Computed values

compound & symmetry & theory & remark & ΔE$_{mix}$ vs. I4mm CaLaZn and I4mm CaYZn [meV per atom] \\
\hline
Ca4LaY3Zn4 & Cm & optB88-vdW & doubtful: it includes the strain energy of another functional's geometry & 6.039 \\